Computed values

When orthorhombic SrGa₂Si₄ (strontium gallium silicide) (Cmc2₁) (ISPIN = 1) is calculated with DFT (r2SCAN), the calculated band gap is 0.00 eV. When orthorhombic BaCaAu₂As₂ (barium calcium gold arsenide) (Pnnm) is calculated with r2SCAN+rVV10, the calculated band gap is 0.00 eV. We ran DFT (r2SCAN) on monoclinic Au₂MoO₄ (gold molybdenum oxide) (C2/c) and found that its calculated band gap is 0.92 eV. When tetragonal MgZn₂BeTe₄ (magnesium zinc beryllium telluride) (I4̄) is calculated with hybrid DFT (HSE06), the calculated band gap is 2.78 eV. When monoclinic Cr1 N5 P2 (P2₁/c) is calculated with r2SCAN+rVV10, the calculated band gap is 1.29 eV. We ran hybrid DFT (HSE06) on trigonal Be3 O3 Te2 Zn2 (P321) and found that its calculated band gap is 1.31 eV. When hexagonal CoHf₂O₅ (cobalt hafnium oxide) (P6₃/mmc) is calculated with r2SCAN+U, the calculated band gap is 2.64 eV. We ran DD-RSH-CAM with spin-orbit coupling on tetragonal Ba1 K2 O4 (I4/mmm) and found that its calculated band gap is 2.88 eV. We ran HSE06 with spin-orbit coupling on rhombohedral Pb2 Sb2 Te3 (R3̄m) and found that its calculated band gap is 0.00 eV. We ran hybrid DFT (HSE06) on trigonal BaMgO₂ (barium magnesium oxide) (P3₁21) and found that its calculated band gap is 4.75 eV. We ran DFT (r2SCAN) on FeZnGa (P-3m1) and found that its calculated band gap is 0.00 eV. When monoclinic B2 Be2 O5 (C2) is calculated with hybrid DFT (HSE06), the calculated band gap is 7.95 eV. We ran r2SCAN+rVV10 on rhombohedral La₃ScAs₄ (lanthanum scandium arsenide) (R3̄m) and found that its calculated band gap is 0.00 eV. When beta′-As2Te3 (P21/m) is calculated with G0W0 with spin-orbit coupling, the calculated band gap is 0.54 eV. As measured, As2Te3 (C2/m) has a band gap of 1.0 eV (298 K). When tetragonal B1 O4 Tc1 (I4₁/amd) is calculated with DFT (r2SCAN), the calculated band gap is 0.00 eV. When monoclinic Br1 O6 Si3 (C2/m) (start: HSE06) is calculated with GW (G₀W₀@HSE06), the calculated band gap is 5.78 eV. When BaCaPd2O5 (Aem2) is calculated with DFT (r2SCAN), the calculated band gap is 0.00 eV. When tetragonal ZnMn₄S₅ (zinc manganese sulfide) (I4̄m2) is calculated with hybrid DFT (HSE06), the calculated band gap is 3.49 eV. When rhombohedral Cu₃MoO₆ (copper molybdenum oxide) (R3c) is calculated with DFT (r2SCAN), the calculated band gap is 0.72 eV. When rhombohedral MnCu₃Al₄ intermetallic (R3̄m) is calculated with DFT (r2SCAN), the calculated band gap is 0.00 eV. When orthorhombic copper niobate (Pbcn) is calculated with r2SCAN+U, the calculated band gap is 2.33 eV. In experiments on CuNb2O6 (phase not stated), the band gap is 1.9 eV. We ran DFT (r2SCAN) on monoclinic CaHf₅Pd intermetallic (P2₁/m) and found that its calculated band gap is 0.00 eV. We ran DFT (r2SCAN) on tetragonal Sr₄Nb₃O₁₀ (strontium niobium oxide) (I4/mmm) and found that its calculated band gap is 0.00 eV. We ran hybrid DFT (HSE06) on WReN2 (P63/mmc) and found that its calculated band gap is 0.00 eV. When tetragonal Mn₄WO₅ (manganese tungsten oxide) (I4/m) is calculated with r2SCAN+U, the calculated band gap is 0.00 eV. We ran DFT (r2SCAN) on orthorhombic KCu₂Ni₂S₃ (potassium copper nickel sulfide) (Pmm2) and found that its calculated band gap is 0.00 eV. When rhombohedral KBiTe (potassium bismuth telluride) (R3̄m) is calculated with HSE06 with spin-orbit coupling, the calculated band gap is 0.56 eV. We ran hybrid DFT (HSE06) on Rh3O4F (Cm) and found that its calculated band gap is 2.14 eV. When NbVS3 (P6322) is calculated with r2SCAN+rVV10, the calculated band gap is 0.00 eV. When monoclinic NbWS₅ (niobium tungsten sulfide) (Pm) is calculated with r2SCAN+rVV10, the calculated band gap is 0.00 eV. When rhombohedral Al2 Be9 C7 Si1 (R3m) is calculated with hybrid DFT (HSE06), the calculated band gap is 1.14 eV. When KSnNb2N5 (Pna21) (no spin) is calculated with DFT (r2SCAN), the calculated band gap is 2.42 eV.